Calculated properties

Task: estimate the transition-state theory on r²SCAN+rVV10 result for the reaction O-H* + MoCl5 → O-MoCl4* + HCl at a full inhibitor layer of 1,3-dimethylimidazol-2-ylidene (bound by IMe + H* → C5H9N2*; 0.7 per nm²) on a-SiO<sub>2</sub> with an OH site density of 4.1 sites/nm² (cell footprint 1.45 nm², gas pressure set to 10 Pa) (remark: not checked against measurements; one patch of a glass that a learned potential made; the slab has a lower form; with estimated vibrations).
Answer: log10 of the site-normalized net reaction rate in s⁻¹ at 250 °C, with competing channels neglected -6.1, log10 of the site-normalized net reaction rate in s⁻¹ at 400 °C, with competing channels neglected -1.8 and log10 of the site-normalized net reaction rate in s⁻¹ at 550 °C, with competing channels neglected 0.5